First-principles data

the reaction Cu(hfac)(cod)* → Cu(hfac)* + cod* on Al-terminated θ-CuAl2(001) precovered with 3.8 CH3 per nm², 1.83 nm² cell, cod: 1,5-cyclooctadiene, hfac: hexafluoroacetylacetonate; r2SCAN+rVV10//rev-vdW-DF2 (remark: the same calculation in rev-vdW-DF2 missed its lab check on clean surfaces' barriers; the saddle has no imaginary mode on a rigid slab; the surface itself rearranges; the search may have missed a lower arrangement of the layer; further bonds break past the saddle); transition-state energy referenced to the vapour-phase reactant: -2.62 eV
adsorbate-free α-Al<sub>2</sub>O<sub>3</sub>(1-102), ordered monolayer of the phosphonic acid C4H11O3P (R-PO(OH)2 → RPO3H* + H*, R = butyl, H* on a surface anion), molecular coverage 2.74 nm⁻², 2 per periodic cell; rev-vdW-DF2 (remark: this kind of calculation missed its lab check; such tilts were far too large; protons moved, so the layer isn't quite the equation's product); average tail tilt angle from the surface normal: 72.5 deg
H_O (one H on an O site) in amorphous Ga-Sn-Zn oxide with Ga:Sn:Zn = 1:2:4; r²SCAN (remark: a learned potential made the glass; not checked against measurements; leaves out levels buried in the valence band; some of its traps are shallow in r2SCAN, and may ionise in a larger cell); standard deviation among sites of the filled Kohn-Sham defect level, charge state -1: 0.22 eV
the reaction Pt(MeCp)(CH3)3(g) + 9 NH3(g) → Pt(s) + 9 HCN(g) + 17 H2(g); optB88-vdW//rev-vdW-DF2 (remark: this method missed its lab check, putting depositions too far uphill); electronic energy of reaction: 18.13 eV; Δ<sub>r</sub>G at 200 °C, p<sub>i</sub> = 1 bar for every gas: 4.50 eV; Δ<sub>r</sub>G at 300 °C, p<sub>i</sub> = 1 bar for every gas: 2.45 eV; Δ<sub>r</sub>G at 400 °C, p<sub>i</sub> = 1 bar for every gas: 0.35 eV
shorted capacitor of monoclinic (P21/c) ZrO2 (001) between RuAl(110) electrodes, 8 cation planes thick, clamped to the polar phase's lattice, twofold axis a along the polar phase's long axis, CsCl-type RuAl strained to fit the film, abrupt single-domain model; TASK on r2SCAN+rVV10 geometries (remark: not checked against measurements); strength of the electric field in the film perpendicular to its plane: 0.4 MV/cm
substitutional F at the O site in amorphous InGaZnO<sub>4</sub> quenched at 3 K/ps, where the removed O had bonds to Zn (2.02 and 2.10 Å) and In (2.07 and 2.12 Å); DD-PBE0 (remark: a learned potential made the glass; not checked against measurements; one site in one model; one of its charges may have a lower form; the ion has left its site, so it's more like an interstitial near a neutral vacancy; includes a lasting rearrangement of the glass); (+/-) thermodynamic transition level below the conduction band edge: -0.41 eV
the reaction CHCC* → CCC* + H* on Al-terminated D023-ZrAl3(110); RPBE//rev-vdW-DF2 (remark: not checked against measurements); reaction energy E<sub>rxn</sub>, non-interacting separate adsorbates: -0.13 eV
m-phase ZrO<sub>2</sub>(010) film between TiN(001) contacts with 5.5 added oxygen atoms per square nanometer, Ti atom (bonded to 1 O at 1.96 Å, 5 N at 2.02 to 2.35 Å and 1 F at 2.08 Å; bonded to the added F; in the electrode's outer plane) at F on O's site (2.0 Å into the monoclinic ZrO2(010) from the electrode's outer plane) in a stack; r2SCAN ΔSCF (remark: atoms' shifts narrowly missed their lab check; one small model of the interface); Ti 2p core-level shift (CLS) referenced to the same atom in the defect-free cell: -0.24 eV
reaction Ru(acac)2(CO)2(g) + 2 Al(CH3)3(g) → Ru(s) + 2 Al(acac)(CH3)2(g) + CH3CCH(g) + HCHO(g) + 1/2 O2(g), acac: acetylacetonate; ωB97M(2) with measured sublimation enthalpies (remark: the same calculation in ωB97M-V missed its lab check); enthalpy change of the reaction at 298 K: 0.64 eV
amorphous indium-gallium oxide (2:1 In:Ga), O atom (of a hydroxyl; neighbours Ga at 2.04 Å (which has 6 O), In at 2.32 Å (5 O), In at 2.39 Å (6 O); H at 0.971 Å; 0.97 Å from the defect) at interstitial H (charge +1; as a hydroxyl; nearest metals Ga at 2.4 Å, In at 2.6 Å, Ga at 2.9 Å, In at 2.9 Å and In at 3.1 Å); LAK with a full core hole on r2SCAN geometries (remark: such values missed their lab check; a learned potential made the glass); change in oxygen K-edge X-ray absorption onset energy from that of the same atom without the defect: 2.10 eV; shift in the center of gravity of the O K-edge absorption relative to the same atom without the defect: 0.70 eV
a single Pt adatom on bare TiC(100); r2SCAN+rVV10 (remark: this method missed its lab check on barriers); hopping barrier along the easiest diffusion direction: 0.461 eV
bare Cu(110) slab, O atom (in OH; bonded to H, and to 2 Cu of the surface) of the adsorbed product of the step H2O → OH* + H* (H2O dissociates at a bond to H), adsorption density 0.93 nm⁻²; PBEsol ΔSCF on r2SCAN+rVV10 geometries (remark: not checked against measurements; the product may have lower forms); XPS chemical shift of O 1s vs. O bonded to 2 H in H<sub>2</sub>O(g) (adsorbate-free surface work function added): -4.77 eV